cesium cadmium zinc arsenide CsCdZn3As3 [Pmm2], point defect Ga(Zn) (site 2 of 3), 1 in 12
functional: r2SCAN+rVV10
remark: doubtful
substitution energy E_sub: 0.39 eV

Au4Cu4Ge [I4/mmm], Cd substituting for Au, 1 in 12
functional: r2SCAN+rVV10+SOC
remark: doubtful: it includes the strain energy of another functional's geometry
substitution energy E_sub: -0.03 eV

lanthanum bismuth telluride La2BiTe [R-3m], point defect Br(Te), 1 in 7
functional: PET-OMat-S (machine-learned potential)
substitution energy E_sub: 0.50 eV

hafnium vanadium gallium nitride HfV3Ga2N2 [P3m1], point defect O(N) (next to 3 Hf and 3 V), 1 in 8
functional: PBEsol
substitution energy E_sub: -0.68 eV

stannite Cu2CdSnSe4, point defect Ru(Cu), 1 in 8
functional: r2SCAN
remark: doubtful
substitution energy E_sub: 2.25 eV

ordered In0.5Ga0.5P0.25As0.75 [Amm2], point defect Pb(In), 1 in 8
functional: HSE06
remark: doubtful
substitution energy E_sub: 1.73 eV

Sr2CaWN4 [Pmn21], Nb substituting for W, 1 in 4
functional: vdW-DF-C09
remark: doubtful: it includes the strain energy of another functional's geometry
substitution energy E_sub: 1.03 eV

Ga3PAsSb [Pm], point defect Cd(Ga) (site 6 of 6), 1 in 12
functional: PET-OMAD-S (machine-learned potential)
substitution energy E_sub: 0.77 eV

Ba2Mg3In4Al intermetallic [P-4m2], point defect Pb(In) (site 3 of 3), 1 in 16
functional: r2SCAN
substitution energy E_sub: -0.20 eV

yttrium tungsten nitride YWN2 [Pnma], point defect O(N) (next to 3 W and 3 Y), 1 in 16
functional: LDA
remark: doubtful: it includes the strain energy of another functional's geometry
substitution energy E_sub: -1.73 eV

BeGePAs [Cc], Sb substituting for P, 1 in 8
functional: PBEsol
substitution energy E_sub: 1.07 eV

zinc-blende GaP, point defect Br(P), 1 in 16
functional: MS-B86bl
remark: doubtful: it includes the strain energy of another functional's geometry
substitution energy E_sub: 3.06 eV

zinc-blende CdSe, point defect Sn(Cd), 1 in 16
functional: r2SCAN+rVV10
substitution energy E_sub: 1.49 eV

platinum palladium nickel germanide Pt4PdNi3Ge8 [Cm], point defect Cu(Ni) (site 3 of 3), 1 in 6
functional: r2SCAN+rVV10
remark: doubtful: it includes the strain energy of another functional's geometry
substitution energy E_sub: 0.96 eV

Mg5Zn3O8 [I4/mmm], Cu substituting for Mg (site 2 of 2), 1 in 10
functional: HSE06
substitution energy E_sub: 4.54 eV

R-Nb2O5, point defect P(O) (next to 3 Nb), 1 in 30
functional: MACE-MPA-0 (machine-learned potential)
substitution energy E_sub: 6.30 eV

KCu4S3 [P4/mmm], Ba substituting for K, 1 in 4
functional: BLYP
remark: doubtful: it includes the strain energy of another functional's geometry
substitution energy E_sub: -1.84 eV

GeSi8C [Imm2], point defect P(Si) (site 5 of 8), 1 in 40
functional: HSE06
substitution energy E_sub: 0.03 eV

Sc5Si3 [P63/mcm], Ti substituting for Sc (8-fold site), 1 in 30
functional: PBEsol
substitution energy E_sub: 0.19 eV

ordered InP0.5As0.25Sb0.25 [Cm], point defect Si(P) (site 3 of 4), 1 in 8
functional: vdW-DF2
remark: doubtful: it includes the strain energy of another functional's geometry
substitution energy E_sub: 1.22 eV

yttrium platinum palladium germanide Y2Pt3PdGe4 [C222], point defect Ag(Pt) (4-fold site), 1 in 9
functional: PBEsol
substitution energy E_sub: 1.20 eV

D022 VAl3 [I4/mmm], Au substituting for Al (site 2 of 2), 1 in 27
functional: PBEsol
substitution energy E_sub: -0.08 eV

Ta4MoSSe9 [Cm], point defect Bi(Se) (site 9 of 9), 1 in 27
functional: rVV10
substitution energy E_sub: 1.96 eV

Zr6AgIn intermetallic [Pm-3], point defect Ga(In), 1 in 4
functional: r2SCAN+D3(BJ)-ATM+SOC
substitution energy E_sub: -0.22 eV